crystal	symmetry	theory	result
potassium tetrasilicate	No. 2	r2SCAN	calculated VBM–CBM gap 4.80 eV
K2Li6HfTe6	R-3	r2SCAN+rVV10	magnetization M 0.00 Bohr magnetons per atom
CsSc9Te12	Cm	r2SCAN+rVV10	volume per atom 32.8 A^3/atom
AgPt2IrSe6(0001) slab	No. 162	r2SCAN+rVV10	ionization potential 4.71 eV